Simulation summary

formula	space group	system	method	result
(11-20) NaRhSe2 surface	No. 166	9.4 Å film	r2SCAN	electron affinity 4.4 eV
Li5ReN4	Pmmn	Tc substituting for Re, 1 in 4	TASK	median energy of the optical transitions 6.872 eV
wurtzite-stannite Cu2CdGeS4	No. 31	substitutional Br impurity at the S site (BrS) (site 2 of 3), 1 in 16	r2SCAN	net spin moment of the cell 1 μB; largest spin moment on one atom 0.205 μB
Pd4AlGaS6	P1	-	r2SCAN	density 5.146 g/cm³; mean distance to the nearest neighbour 2.265 Å; lattice constant a 6.453 Å; lattice constant b 6.515 Å; lattice constant c 6.639 Å; mean distance from Ga to its 4 nearest neighbours 2.313 Å